We ran r²SCAN+rVV10 on CuCd3 in P63/mmc and found that its elastic shear modulus is 33 GPa and its modulus of elasticity in tension is 89 GPa.
When cubic TiTa3Co8Ga3Si in Pm-3m, no. 221 is calculated with DFT-r2SCAN, the elastic shear modulus is 107 GPa and the modulus of elasticity in tension is 275 GPa.
We ran DFT-r2SCAN on tetragonal Ba4Sr(O2)5 in I4/m, no. 87 and found that its elastic shear modulus is 41 GPa and its modulus of elasticity in tension is 104 GPa.
We ran DFT-r2SCAN on monoclinic TaNi4IrAuTe2 in C2/m, no. 12 and found that its elastic shear modulus is 42 GPa and its modulus of elasticity in tension is 113 GPa.
We ran r²SCAN+rVV10 on tetragonal CsNb2Ge2As2 in I4/mmm, no. 139 and found that its elastic shear modulus is 48 GPa and its modulus of elasticity in tension is 119 GPa.
When orthorhombic La2LuZr4S10 in Cmcm, no. 63 is calculated with DFT-r2SCAN, the elastic shear modulus is 43 GPa and the modulus of elasticity in tension is 112 GPa.
We ran r²SCAN+rVV10 on Zn2Be4SeS5 in Cm and found that its elastic shear modulus is 53 GPa and its modulus of elasticity in tension is 133 GPa.
When hexagonal Os2B3 in P-6m2, no. 187 is calculated with DFT-r2SCAN, the elastic shear modulus is 221 GPa and the modulus of elasticity in tension is 550 GPa.
We ran DFT-r2SCAN on tetragonal HfTiAl2 in I4/mmm, no. 139 and found that its elastic shear modulus is 73 GPa and its modulus of elasticity in tension is 181 GPa.
When Ti2Si in I4/mcm is calculated with DFT-PBEsol, the elastic shear modulus is 106 GPa and the modulus of elasticity in tension is 257 GPa.
When orthorhombic CsTmCdTe3 in Cmcm, no. 63 is calculated with r²SCAN+rVV10, the elastic shear modulus is 15 GPa and the modulus of elasticity in tension is 37 GPa.
We ran r²SCAN+rVV10 on RbBa2BiO in P4/mmm and found that its elastic shear modulus is 25 GPa and its modulus of elasticity in tension is 62 GPa.